Calculated properties

Nb2CN (P4/mmm, tetragonal); DFT (LDA) (remark: doubtful); single-crystal elastic constant C13 140.6 GPa